DFT results

AgCo (P3m1, #156), (11-20) surface, slab thickness = 5.4 Å / HSE12 (remark: doubtful: the cells may be in different spin or electronic states, so their differences needn't come from the stated change) / work function 4.04 eV
Na2LiScCl6 (R3), neutral Sc-on-Na antisite (site 2 of 2), 40-atom cell, from the pure elements / r²SCAN / defect formation energy 1.15 eV